crystal, case, functional, remark, log10 of the uptake rate on Co(0001) over that on SiO2 (150 °C), log10 of the uptake rate on Co(0001) over that on SiO2 (250 °C)
bare Co(0001) versus amorphous SiO2 with 4.1 OH per nm², "initial uptake of bis(cyclopentadienyl)cobalt after the inhibitor (dimethylamino)trimethylsilane (100 Pa; a full layer wherever it stays), precursor at 10 Pa", transition-state theory on r2SCAN+rVV10 (no better than guessing on published processes), "this method missed its lab check on sticking probabilities; first steps on ideal surfaces, not a film's selectivity; one patch of a glass that a learned potential made; the slab has a lower form; this approach missed its lab check on selectivity; uptake on Co(0001) may be too high; uptake on SiO2 is rough", 29.3, 23.7